wurtzite GaN in P63mc, vacancy of N, charge +2, spin 1/2, about C3v symmetry, nucleus: Ga with 3 N at 1.89 to 1.90 Å, with the most spin, mean of 3 alike
functional: DFT-HSE06
remark: this charge is never the stable one; the isotropic part lacks core polarization
⁶⁹Ga A-tensor eigenvalue of least magnitude: 40.6 MHz
intermediate-magnitude principal value of the ⁶⁹Ga hyperfine tensor: 40.8 MHz
principal value of A(⁶⁹Ga) with the greatest magnitude: 123 MHz